First-principles data

Calculations on the (010) surface of Hf2CuGe (space group P21/m) (11.2 Å film) with HSE06 (remark: doubtful: it includes the strain energy of another functional's geometry) yield a γ_surf of 2.04 J/m².
Calculations on the (11-20) surface of Zr4GaSnC2 (space group P-6m2) (8.3 Å film) with LDA (remark: doubtful: it includes the strain energy of another functional's geometry) yield a γ_surf of 2.21 J/m².
Calculations on the (010) surface of CoAsS (space group Pca21) (16.5 Å film) with PBEsol yield a γ_surf of 1.51 J/m².
Calculations on hexagonal Ir3V(0001) surface (space group P63/mmc, no. 194) (film thickness 6.5 Å) with BLYP (remark: doubtful: it includes the strain energy of another functional's geometry) yield a γ_surf of 2.10 J/m².